First-principles data

## polar orthorhombic HfO2 (space group Pca2_1), Ta_Hf–Al_Hf center, charge +1, spin 1/2, about C1 symmetry, nucleus: Hf with 7 O at 2.02 to 2.46 Å, 2.46 Å from the atom with the most spin
HSE06 results
remark: the electron may be partly the host's own
integrated spin magnetization in the atom's Voronoi volume: -0.006 electrons
d-projected spin magnetization within the atom's PAW sphere: -0.006 electrons